| Formula | Case | Theory | Remark | Effective coordination number (ECN) in cation layer 1 from the surface, top and bottom averaged | Effective coordination number (ECN) in cation layer 2 from the surface, top and bottom averaged |
|---|---|---|---|---|---|
| brookite TiO$_{2}$(111) (Pbca, free-standing slab, 4 cation layers) | top and bottom surfaces each with 4 HF added per 74 Å², Miller indices of the 9.2 × 5.4 × 5.1 Å cell | r²SCAN+rVV10 | not checked against measurements | 5.4 | 5.8 |
| free-standing Hf$_{0.5}$Zr$_{0.5}$O$_{2}$ slab (parent phase: antipolar orthorhombic Pbca, orientation: (011), cation layers: 3) | 10.0 x 5.2 x 5.1 Å reference cell for hkl, interleaved Hf and Zr planes, uncovered surfaces | r²SCAN+rVV10 | not checked against measurements; the film left that phase as it relaxed, and what it became depends on the search | 5.2 | 5.7 |